ε-ZrH₂(112) surface | DFT-r2SCAN | workfunction: 3.38 eV
MgP2 (space group Pna21) | DFT-r2SCAN | D_calc: 2.07 g/cm³ | decomposition energy ΔE_d (compound minus competing phases): 63 meV atom⁻¹ | E_coh per atom: 3.31 eV/atom